compound; symmetry; method; result
LaCo2Ga; Pmma; r²SCAN; "electrons per atom (filled shells, Ga 4s) 1.3; band centre from the Fermi level (filled shells, Ga 4s) -6.54 eV; electrons per atom (filled shells, Ga 4p) 2.3; band centre from the Fermi level (filled shells, Ga 4p) -2.32 eV"
La3NiGe3; C2/m; r²SCAN; "electrons per atom (filled shells, Ge 4s) 1.4; band centre from the Fermi level (filled shells, Ge 4s) -8.34 eV; electrons per atom (filled shells, Ge 4p) 2.8; band centre from the Fermi level (filled shells, Ge 4p) -2.35 eV"
Cs2TlF5; C2/m; r²SCAN; "electrons per atom (filled shells, Cs 5p) 5.9; band centre from the valence band top (filled shells, Cs 5p) -4.49 eV; electrons per atom (filled shells, Tl 6s) 0.6; band centre from the valence band top (filled shells, Tl 6s) -4.25 eV; electrons per atom (filled shells, Tl 6p) 0.6; band centre from the valence band top (filled shells, Tl 6p) -2.34 eV"
La5AuGa2; I4/mcm; r²SCAN; "electrons per atom (filled shells, La 5d) 2.2; band centre from the Fermi level (filled shells, La 5d) -1.36 eV; electrons per atom (filled shells, La 4f) 0.1; band centre from the Fermi level (filled shells, La 4f) -1.05 eV; electrons per atom (filled shells, Au 5d) 9.5; band centre from the Fermi level (filled shells, Au 5d) -4.69 eV"
orthorhombic Nb5Ru6Cu; Immm; r²SCAN; "electrons per atom (filled shells, Nb 4d) 4.0; band centre from the Fermi level (filled shells, Nb 4d) -3.64 eV; electrons per atom (filled shells, Ru 4d) 7.3; band centre from the Fermi level (filled shells, Ru 4d) -3.45 eV; electrons per atom (filled shells, Cu 3d) 9.7; band centre from the Fermi level (filled shells, Cu 3d) -2.76 eV"
KNaSnF6; Pna21; r²SCAN; "electrons per atom (filled shells, F 2p) 5.7; band centre from the valence band top (filled shells, F 2p) -0.92 eV"
hexagonal BaTcO3; -; r²SCAN; "electrons per atom (filled shells, Ba 5p) 5.9; band centre from the valence band top (filled shells, Ba 5p) -12.06 eV; electrons per atom (filled shells, Tc 4d) 4.8; band centre from the valence band top (filled shells, Tc 4d) -3.70 eV; electrons per atom (filled shells, O 2p) 5.0; band centre from the valence band top (filled shells, O 2p) -3.92 eV"
tetragonal NiCuZn; I4mm; r²SCAN; "electrons per atom (filled shells, Ni 3d) 9.0; band centre from the Fermi level (filled shells, Ni 3d) -1.64 eV; electrons per atom (filled shells, Cu 3d) 9.8; band centre from the Fermi level (filled shells, Cu 3d) -3.18 eV; electrons per atom (filled shells, Zn 3d) 10; band centre from the Fermi level (filled shells, Zn 3d) -7.63 eV"